First-principles data

Formula & Symmetry & System & Functional & Remark & Result \\
\hline
HgZnSSe & Pmm2 & +1.5% equibiaxial strain in (001) & GGA-PBEsol & - & strain-induced change in total energy 1.938 meV/atom; ⟨σ$_{∥}$⟩ (tension positive) 0.878 GPa \\
MnCo$_{2}$Fe$_{3}$ & P$\bar{3}$m1 & - & MEAM (force field) & - & volume 11.7 Å³/atom \\
MoVS$_{2}$Se$_{2}$ & P3m1 & +1.5% equibiaxial strain in (0001) & optB88-vdW & doubtful: the average over energy may be far from the value at the Fermi level itself, and can even change the other way & near-Fermi-level density of states (DOS, window half-width ≈ 0.2 eV) 0.319 states/eV per atom \\
GeHf$_{2}$O$_{6}$ & C2 & - & GGA-PBE & - & wavenumber of the lowest-lying optical phonon at the Brillouin zone centre (negative if imaginary) 66.88 cm^-1 \\